MoNb2N3 (Cm) was studied in HSE06 (remark: doubtful: it includes the strain energy of another functional's geometry), where its formation energy from the elements equals -0.96 eV atom⁻¹.